DFT results

V_O defect in amorphous In-Ga-Mg oxide, In/Ga/Mg = 1/1/1, mean over 4 sites with 1 In + 1 Ga + 1 Mg around the O site, Fermi level at the conduction band minimum, against ½O2
functional: HSE
remark: a learned potential made the glass; not checked against measurements; at some sites another trap is over 1 eV lower
formation energy (charge 0): 3.84 eV

surface-bound SiIOCH3 on (210)-oriented HfSi (silicon termination, axial lengths b < c < a)
functional: r2SCAN+rVV10//rev-vdW-DF2
remark: the same calculation in rev-vdW-DF2 missed its lab check
formation energy (against CH4(g), H2O(g), SiH4(g), HI(g) and H2(g)): -1.83 eV

hydrogen interstitial near the interface of nitrided SiO2 on polar 4H-SiC surfaces, 0.3 Å into the amorphous SiO2 from interface 2, the C face, (000-1), of 4H-SiC against nitrided SiO2, bonded to 1 N at charge +1, bonded to 1 C at charge -1, Fermi level at the VBM of 4H-SiC, against H2 molecules
functional: r²SCAN
remark: one site in one model; includes a wider rearrangement of the stack; its rebonding leaves an atom further out short of a bond; not checked against measurements
formation energy (charge 0): -0.12 eV
formation energy (charge -1): 1.06 eV

substitutional Si on the Ga site near the interface of Si3N4 on the polar faces of GaN, 4.0 Å into the GaN from interface 2, the N face, (000-1), of GaN against Si3N4, at a site bonded to 4 N, Fermi level at the VBM of GaN, against Si and α-Ga
functional: HSE
remark: one site in one model; a hybrid's energy for a metal is a doubtful reference; not checked against measurements
formation energy (charge +1): -3.32 eV

Ru(CH3C(O)CHC(CH2)O)(acac) adsorbed on Al/Ru-terminated RuAl(110), acac: acetylacetonate
functional: r2SCAN+rVV10//rev-vdW-DF2
remark: the same calculation in rev-vdW-DF2 missed its lab check; the slab's lower magnetic state isn't used
formation energy (against Ru(s), CH4(g), H2O(g) and H2(g)): 10.08 eV

V_Ga near the HfO2/(110)-oriented GaAs interface, 5.0 Å into the GaAs from interface 2, the lower (110) face of GaAs against HfO2, at a site bonded to 4 As, Fermi level at the VBM of GaAs, against α-Ga
functional: HISS
remark: one site in one model; a hybrid's energy for a metal is a doubtful reference; not checked against measurements
formation energy (charge -2): 5.37 eV
formation energy (charge -3): 6.32 eV

interstitial H near the interface of orthorhombic Hf0.5Zr0.5O2(100) on amorphous Al2O3, 0.2 Å into the orthorhombic Hf0.5Zr0.5O2 from interface 2, bonded to 1 O at charge +1, bonded to 1 Al at charge -1, Fermi level at the VBM of orthorhombic Hf0.5Zr0.5O2, against H2 molecules
functional: HSE
remark: one site in one model; not checked against measurements
formation energy (charge +1): -2.94 eV

CH2CH on θ-CuAl2(101), Al/Cu termination
functional: optB88-vdW//rev-vdW-DF2
remark: the same calculation in rev-vdW-DF2 missed its lab check
formation energy (against CH4(g) and H2(g)): 2.00 eV

Ni(cyclo[CCHCHCHCH])Cp adsorbed on Al-terminated Ni2Al3(10-11)
functional: optB88-vdW//rev-vdW-DF2
remark: the same calculation in rev-vdW-DF2 missed its lab check
formation energy (against Ni(s), CH4(g) and H2(g)): 8.91 eV

adsorbed N atom on the (111) surface of Rh precovered with 1.3 CF3C(O)CHC(O)CF3 per nm², 1.57 nm² cell, hfac: hexafluoroacetylacetonate
functional: r2SCAN+rVV10//rev-vdW-DF2
remark: the same calculation in rev-vdW-DF2 missed its lab check on clean surfaces; the slab's lower magnetic state isn't used
formation energy (against NH3(g) and H2(g)): 0.41 eV

atomic H adsorbed on Si-terminated MnP-type RhSi(011) (axes b < a < c) precovered with 18.9 F per nm², 1.58 nm² cell
functional: optB88-vdW//rev-vdW-DF2
remark: the same calculation in rev-vdW-DF2 missed its lab check on clean surfaces; the surface itself rearranges; the layer rearranges into a lower form than its reference; an adsorbed state may be short-lived; may include a further rebuilding of the surface
formation energy (against H2(g)): 2.52 eV
change in adsorption energy from the clean surface (positive if weaker): 2.83 eV

cyclo[C(CH3)(SiH2)CHCHCHCH] on the Si-terminated (021) surface of ZrSi2 (c < a < b setting)
functional: RPBE//rev-vdW-DF2
remark: the same calculation in rev-vdW-DF2 missed its lab check
formation energy (against CH4(g), SiH4(g) and H2(g)): 7.30 eV

cyclo[C(CH2)CCHCHCH] on ZrAl3(110) (D0₂₃ phase), Al-terminated
functional: optB88-vdW//rev-vdW-DF2
remark: the same calculation in rev-vdW-DF2 missed its lab check
formation energy (against CH4(g) and H2(g)): 6.39 eV

oxygen vacancy near the Al2SiO5/GaN(0001) interface, 3.0 Å into the amorphous Al2SiO5 from interface 1, the Ga face, (0001), of GaN against Al2SiO5, at a site bonded to 1 Al + 1 Si, Fermi level at the VBM of GaN, against O2 molecules
functional: r²SCAN
remark: one site in one model; not checked against measurements
formation energy (charge +1): 4.75 eV
formation energy (charge 0): 5.79 eV

SiH2Cl adsorbed on Si-terminated Mo3Si(110) precovered with 7.4 Br per nm², 1.35 nm² cell
functional: r2SCAN+rVV10//rev-vdW-DF2
remark: the same calculation in rev-vdW-DF2 missed its lab check on clean surfaces
formation energy (against SiH4(g), HCl(g) and H2(g)): -0.52 eV
change in adsorption energy from the clean surface (positive if weaker): 1.50 eV

interstitial H near the interface of monoclinic ZrO2(001) on amorphous SiO2, 0.7 Å into the amorphous SiO2 from interface 1, bonded to 1 O at charge +1, bonded to 1 Si at charge -1, Fermi level at the VBM of monoclinic ZrO2, against H2 molecules
functional: r²SCAN
remark: one site in one model; not checked against measurements
formation energy (charge 0): 2.28 eV
formation energy (charge -1): 3.84 eV